When intact adsorbed InCp on clean (111) surface of copper (coverage 1.14 per nm²) is calculated with r2SCAN on r2SCAN+rVV10 geometries, the surface work function in the presence of the adsorbate is 4.06 eV.